Crystal	Symmetry	Case	Functional	Computed band gap [eV]
V4C2SnGe	P-6m2	1 + 1 superlattice	vdW-DF3-opt1	0.00